First-principles data

According to r²SCAN, Sr3H4(BH4)2 (C2/m) has a ΔHf of -0.51 eV atom⁻¹.
According to r²SCAN, UYSi (P4/nmm) has a theoretical band-gap energy of 0.00 eV.
Experimentally, Hg2Ta2O7 (Fd-3m) has a band gap of 1.8 eV (n-type electrode). At the HSE06 level, Hg2Ta2O7 (Fd-3m) shows a theoretical band-gap energy of 2.13 eV.
At the r²SCAN level, WSe2, doped with 10^20.3 cm⁻³ Nb, grown at 700 °C with anion share 0.65 (remark: an upper limit) shows a base-10 logarithm of the compensating charge per cubic centimeter of 12.